First-principles data

formula & case & method & remark & standard deviation of the full EPR spectrum due to In, Ga and H hyperfine splittings [mT] & RMS field spread σB of the whole In, Ga and H EPR hyperfine pattern about its center of gravity (largest single-nucleus contribution excluded) [mT] & spin delocalization (participation ratio, fraction of the ~170-atom cell) \\
\hline
amorphous InGaZnO4 & O vacancy (charge +1; the missing O was bonded to 1 In and 3 Zn; nearest metals Zn at 1.9 Å, Zn at 2.0 Å, In at 2.2 Å, Zn at 2.4 Å and Ga at 3.4 Å) & HSE06 on r2SCAN geometries & not checked against measurements; a learned potential made the glass; it may ionize in a larger cell; this form is never the stable one in HSE06 & 538.2 & 29.4 & 0.036 \\